Calculated properties

Task: estimate the r²SCAN result for SrS3O10 (P21/c).
Answer: energy above hull 0.0 meV/atom, cohesive energy 4.52 eV/atom and density 2.68 g/cm³

Q: What does r²SCAN give for monoclinic Na5AmTaP4 (Cc)?
A: The other spins edge below the valence band top is 1.16 eV and the other spins edge above the conduction band bottom is 0.40 eV.